Calculated properties

According to ωB97X-D3(BJ), gaseous W(CO)5(PMe3) (name: pentacarbonyl(trimethylphosphine)tungsten) has a W Hirshfeld charge of -0.05 e, a least positive Hirshfeld partial charge among the CO ligands of -0.07 e, a max. signed Hirshfeld charge on one CO ligand of -0.04 e and a Hirshfeld charge of the P(CH3)3 ligand of 0.27 e.